- low-density non-crystalline InGaZnO4 (mass density 5.24 g/cm³), O atom (of a hydroxyl; neighbours Ga at 1.88 Å (which has 4 O), In at 2.17 Å (5 O); H at 0.977 Å; 0.98 Å from the defect) at interstitial H (charge +1; as a hydroxyl; nearest metals Ga at 2.3 Å, Zn at 2.5 Å, In at 2.6 Å, Ga at 2.8 Å and Zn at 3.4 Å), 1 eV broadening applied, energy calibrant: measured ZnO peak: LAK with a full core hole on r²SCAN geometries (remark: not checked against measurements; a learned potential made the glass; includes a lasting rearrangement of the glass) peak cross-section of the O K-edge absorption (1st of 2 peaks) 1.32 Mb, peak cross-section of the O K-edge absorption (2nd of 2 peaks) 1.12 Mb
- additional Cl atom in a-Ta36Si14N50, in one cell, at the most stable site, with nearby atoms Ta 2.62, Ta 2.82, Si 2.86, N 2.87, N 2.89, N 2.90, Ta 2.95, Ta 2.97, Ta 3.25 Å away, without zero-point energy: RPBE on rescaled r²SCAN geometries (remark: not checked against measurements; a most stable site has a host atom moved to another place, and a lower one may have been missed; a learned potential made the glass) solution energy at the most stable site (per atom, from Cl2 gas) -0.15 eV
- monoclinic ZrO2 (P2_1/c), Rh substituting for Zr, overall spin moment 1 μB when the defect charge is -4, 0 μB when it is -5, metastable arrangement when it is -5: r²SCAN (remark: one charge is never the lowest (negative U); it has rearranged away from the named sites; one charge would lose its carrier to a band) mass-weighted displacement ΔQ between the charge states (-4/-5) 8.74 amu^½ Å, largest displacement of an atom between the charge states (-4/-5) 0.76 Å
- the gas-phase reaction LiI → Li + I: a collision-limit estimate on CCSD(T)//PBE0-D3(BJ) (remark: not checked against measurements) log10 of an upper bound on the high-pressure rate constant in s⁻¹ (200 °C) -22.5, log10 of an upper bound on the high-pressure rate constant in s⁻¹ (300 °C) -16.0, log10 of an upper bound on the high-pressure rate constant in s⁻¹ (400 °C) -11.5